[PET-OMat-S+D3(BJ) (machine-learned potential)] trigonal As₃In₄Sb (P3m1), (11-20) surface plane, d_slab = 6.7 Å: surface formation energy = 0.6 J m⁻²
[DFT (PBEsol)] InGa2Sb2As (P3m1), (11-20) surface, 6.5 Å film: surface formation energy = 0.5 J m⁻²
[WC] rhombohedral AlBSb₂ (R3m), (11-20) surface plane, d_slab = 4.0 Å (remark: doubtful: it includes the strain energy of another functional's geometry): surface formation energy = 0.5 J m⁻²
[r2SCAN meta-GGA] trigonal In₂PSb (P3m1), (11-20) surface plane, d_slab = 6.6 Å (remark: doubtful: it includes the strain energy of another functional's geometry): surface formation energy = 0.5 J m⁻²
[WC] orthorhombic As₅Ga₂In₃ (Imm2), (100) surface plane, d_slab = 8.4 Å (remark: doubtful: it includes the strain energy of another functional's geometry): surface formation energy = 0.6 J m⁻²
[DFT (PBE)] HfWO4 (Cmmm), (010) surface, 14.0 Å film: surface formation energy = 0.8 J m⁻²
[DFT (PBEsol)] beta-O₇V₂Zn₂, (110) surface plane, d_slab = 10.1 Å: surface formation energy = 0.4 J m⁻²
[DFT (PBE)] tetragonal MoO₂, (100) surface plane, d_slab = 11.7 Å (remark: doubtful): surface formation energy = 1.2 J m⁻²
[r2SCAN+rVV10] Ni2GeSi (P21), (001) surface, 9.2 Å film (remark: doubtful: it includes the strain energy of another functional's geometry): surface formation energy = 1.0 J m⁻²
[SevenNet-l3i5 (machine-learned potential)] orthorhombic MoN₂W (Imm2), (100) surface plane, d_slab = 8.5 Å: surface formation energy = 1.6 J m⁻²
[PBE+D3] Zn4S3Se (P3m1), (11-20) surface, 3.8 Å film (remark: doubtful: it includes the strain energy of another functional's geometry): surface formation energy = 0.5 J m⁻²
[PET-MAD-S 1.6 (machine-learned potential)] FeB-type NiY (Pnma), (010) surface plane, d_slab = 8.1 Å: surface formation energy = 1.4 J m⁻²
[DFT (PBE)] monoclinic LaLuNa₂S₄ (C2/m), (010) surface plane, d_slab = 10.1 Å: surface formation energy = 0.7 J m⁻²
[r2SCAN meta-GGA] monoclinic GeHfSi₃Ti (C2), (100) surface plane, d_slab = 4.3 Å: surface formation energy = 1.4 J m⁻²
[r2SCAN meta-GGA] monoclinic S₂SeTi₃ (Cm), (010) surface plane, d_slab = 9.8 Å (remark: doubtful: it includes the strain energy of another functional's geometry): surface formation energy = 1.6 J m⁻²
[DFT (PBE)] rhombohedral As₃Ga₂In₃Sb₂ (R3m), (11-20) surface plane, d_slab = 8.8 Å: surface formation energy = 0.4 J m⁻²
[LDA (VWN)] monoclinic NbSi₆W₂ (C2/m), (110) surface plane, d_slab = 8.6 Å (remark: doubtful: it includes the strain energy of another functional's geometry): surface formation energy = 2.6 J m⁻²
[PET-OMAD-S (machine-learned potential)] rhombohedral AsBiLuY (R3m), (11-20) surface plane, d_slab = 8.4 Å: surface formation energy = 1.0 J m⁻²
[DFT (PBE)] rock-salt ZnO (Fm-3m), (001) surface, 10.8 Å film: surface formation energy = 0.6 J m⁻²
[vdW-DF-C09] orthorhombic CrO₄Ta (Cmmm), (100) surface plane, d_slab = 9.7 Å (remark: doubtful: it includes the strain energy of another functional's geometry): surface formation energy = 2.0 J m⁻²
[PBE+D4] orthorhombic I₂Sr (Pnma), (100) surface plane, d_slab = 18.9 Å: surface formation energy = 0.2 J m⁻²
[r2SCAN meta-GGA] monoclinic Ge₂Na₆Zn (C2/m), (010) surface plane, d_slab = 5.2 Å: surface formation energy = 0.4 J m⁻²
[MACE-MPA-0 (machine-learned potential)] rhombohedral PbSi₆Sn (R3m), (11-20) surface plane, d_slab = 4.1 Å: surface formation energy = 0.6 J m⁻²
[MEAM (force field)] hcp Cu, (0001) surface plane, d_slab = 16.5 Å: surface formation energy = 1.2 J m⁻² [experiment: Cu (Fm-3m): mean surface energy 1.65 J/m²]
[DFT-LDA] zinc-blende AlN, (110) surface plane, d_slab = 4.7 Å: surface formation energy = 2.7 J m⁻²
[DFT (PBE)] orthorhombic GeHfSiZr (Pmn2₁), (100) surface plane, d_slab = 5.7 Å (remark: doubtful: it includes the strain energy of another functional's geometry): surface formation energy = 1.6 J m⁻²
[SevenNet-0 (machine-learned potential)] tetragonal O₄TiZr (I-4m2), (100) surface plane, d_slab = 3.9 Å: surface formation energy = 0.6 J m⁻²
[SCC-DFTB (tight binding)] fcc Ag, (001) surface plane, d_slab = 6.1 Å: surface formation energy = 1.2 J m⁻² [experiment: Ag (Fm-3m): mean surface energy 1.14 J/m² (crystal-vapour)]
[DFT (PBE)] FeCoNi (I4mm), (100) surface, 5.0 Å film: surface formation energy = 2.4 J m⁻²
[SevenNet-l3i5 (machine-learned potential)] In5PAs4 (I-4m2), (100) surface, 4.3 Å film: surface formation energy = 0.4 J m⁻²
[r2SCAN meta-GGA] rhombohedral AlAs₃In₄P₂ (R3m), (11-20) surface plane, d_slab = 4.2 Å (remark: doubtful: it includes the strain energy of another functional's geometry): surface formation energy = 0.5 J m⁻²
[DFT (PBEsol)] Pt2GeSi (P4mm), (110) surface, 7.3 Å film: surface formation energy = 0.9 J m⁻²